amorphous In-Ga-Zn-O (In:Ga:Zn = 2:3:1), O atom (bonded to 1 In and 2 Ga; 3.36 Å from the defect) at an O vacancy (charge 0; the missing O was bonded to 1 In and 2 Ga; nearest metals In at 1.3 Å, Ga at 1.8 Å, Ga at 2.4 Å, In at 3.3 Å and Zn at 3.5 Å) / DFT (r2SCAN) (remark: such values missed their lab check; a learned potential made the glass) / electric quadrupole coupling constant C_Q of the O-17 nucleus: 3.96 MHz / EFG asymmetry parameter η: 0.43